DFT results

Task: estimate the r²SCAN+SOC result for p-type carriers in In2(C2O4)(SeO3)2·4H2O in P-1, triclinic.
Answer: Seebeck coefficient at 600 K (doping 1e+18 per cm³) 715 μV/K, Seebeck coefficient at 600 K (doping 1e+19 per cm³) 517 μV/K, Seebeck coefficient at 600 K (doping 1e+20 per cm³) 319 μV/K and Seebeck coefficient at 600 K (doping 1e+21 per cm³) 122 μV/K

Task: estimate the HSE06+SOC result for CB electrons in Ba2SrCaSb2O in Immm, orthorhombic.
Answer: Seebeck coefficient at 600 K (doping 1e+18 per cm³) -417 μV/K, Seebeck coefficient at 600 K (doping 1e+19 per cm³) -227 μV/K and Seebeck coefficient at 600 K (doping 1e+20 per cm³) -82 μV/K

Task: estimate the r²SCAN+SOC result for p-type carriers in Ba4Sn2O in P21/m, monoclinic (remark: The undoped crystal's own electrons and holes change the coefficient by 10 μV/K or more up to 10²⁰ per cm³ at 300 K, up to 10²⁰ at 600 K and up to 10²⁰ at 900 K, and the second set's often at heavier doping and lower temperature too. Those values, of which some even have their sign reversed, hang on the overlap, and on giving electrons and holes the same relaxation time. r2SCAN can close a real gap. HSE06 gives these bands no gap).
Answer: Seebeck coefficient at 600 K (doping 1e+18 per cm³) -20 μV/K, Seebeck coefficient at 600 K (doping 1e+19 per cm³) -17 μV/K, Seebeck coefficient at 600 K (doping 1e+20 per cm³) 16 μV/K and Seebeck coefficient at 600 K (doping 1e+21 per cm³) 23 μV/K

Task: estimate the r²SCAN+SOC result for CB electrons in BiSe2 in C2/m, monoclinic (remark: The undoped crystal's own electrons and holes change the coefficient by 10 μV/K or more up to 10¹⁸ per cm³ at 600 K and up to 10¹⁹ at 900 K, and the second set's often at heavier doping and lower temperature too. Those values hang on the gap, and on giving electrons and holes the same relaxation time. r2SCAN usually makes a gap too narrow. HSE06 gives these bands a gap of 0.70 eV).
Answer: Seebeck coefficient at 600 K (doping 1e+18 per cm³) -425 μV/K, Seebeck coefficient at 600 K (doping 1e+19 per cm³) -298 μV/K, Seebeck coefficient at 600 K (doping 1e+20 per cm³) -173 μV/K and Seebeck coefficient at 600 K (doping 1e+21 per cm³) -59 μV/K

Task: estimate the HSE06+SOC result for electrons in SrSbF5 in Pbcm.
Answer: Seebeck coefficient at 600 K (doping 1e+18 per cm³) -618 μV/K, Seebeck coefficient at 600 K (doping 1e+19 per cm³) -422 μV/K, Seebeck coefficient at 600 K (doping 1e+20 per cm³) -238 μV/K and Seebeck coefficient at 600 K (doping 1e+21 per cm³) -88 μV/K

Q: What does r²SCAN+SOC give for CB electrons in TaRuAs in F-43m, cubic (remark: The undoped crystal's own electrons and holes change the coefficient by 10 μV/K or more up to 10¹⁸ per cm³ at 900 K, and the second set's often at heavier doping and lower temperature too. Those values hang on the gap, and on giving electrons and holes the same relaxation time. r2SCAN usually makes a gap too narrow. HSE06 gives these bands a gap of 1.32 eV)?
A: The Seebeck coefficient at 600 K (doping 1e+18 per cm³) is -559 μV/K, the Seebeck coefficient at 600 K (doping 1e+19 per cm³) is -364 μV/K, the Seebeck coefficient at 600 K (doping 1e+20 per cm³) is -185 μV/K and the Seebeck coefficient at 600 K (doping 1e+21 per cm³) is -93 μV/K.

Q: What does r²SCAN+SOC give for p-type carriers in TlBiTe2 in R-3m, rhombohedral (remark: The undoped crystal's own electrons and holes change the coefficient by 10 μV/K or more up to 10¹⁹ per cm³ at 300 K, up to 10¹⁹ at 600 K and up to 10²⁰ at 900 K, and the second set's often at heavier doping and lower temperature too. Those values, of which some even have their sign reversed, hang on the gap, and on giving electrons and holes the same relaxation time. r2SCAN usually makes a gap too narrow. HSE06 gives these bands a gap of 0.05 eV)?
A: The Seebeck coefficient at 600 K (doping 1e+18 per cm³) is 10 μV/K, the Seebeck coefficient at 600 K (doping 1e+19 per cm³) is 91 μV/K, the Seebeck coefficient at 600 K (doping 1e+20 per cm³) is 150 μV/K and the Seebeck coefficient at 600 K (doping 1e+21 per cm³) is 80 μV/K.

Task: estimate the HSE06+SOC result for p-type carriers in half-Heusler TiIrAs in F-43m, cubic.
Answer: Seebeck coefficient at 600 K (doping 1e+18 per cm³) 635 μV/K, Seebeck coefficient at 600 K (doping 1e+19 per cm³) 437 μV/K, Seebeck coefficient at 600 K (doping 1e+20 per cm³) 248 μV/K and Seebeck coefficient at 600 K (doping 1e+21 per cm³) 112 μV/K

Task: estimate the HSE06+SOC result for CB electrons in Ca2MgWN4 in Pmn21, orthorhombic.
Answer: Seebeck coefficient at 600 K (doping 1e+18 per cm³) -683 μV/K, Seebeck coefficient at 600 K (doping 1e+19 per cm³) -485 μV/K, Seebeck coefficient at 600 K (doping 1e+20 per cm³) -288 μV/K and Seebeck coefficient at 600 K (doping 1e+21 per cm³) -107 μV/K

Task: estimate the HSE06+SOC result for electrons in BaMg2Se3 in Immm.
Answer: Seebeck coefficient at 600 K (doping 1e+18 per cm³) -472 μV/K, Seebeck coefficient at 600 K (doping 1e+19 per cm³) -277 μV/K and Seebeck coefficient at 600 K (doping 1e+20 per cm³) -110 μV/K

Task: estimate the HSE06+SOC result for CB electrons in CrVO4-type InVO4.
Answer: Seebeck coefficient at 600 K (doping 1e+18 per cm³) -748 μV/K, Seebeck coefficient at 600 K (doping 1e+19 per cm³) -550 μV/K, Seebeck coefficient at 600 K (doping 1e+20 per cm³) -352 μV/K and Seebeck coefficient at 600 K (doping 1e+21 per cm³) -166 μV/K

Q: What does HSE06+SOC give for p-type carriers in antiperovskite Sc3TlC?
A: The Seebeck coefficient at 600 K (doping 1e+18 per cm³) is -9 μV/K, the Seebeck coefficient at 600 K (doping 1e+19 per cm³) is -4 μV/K, the Seebeck coefficient at 600 K (doping 1e+20 per cm³) is 53 μV/K and the Seebeck coefficient at 600 K (doping 1e+21 per cm³) is 75 μV/K.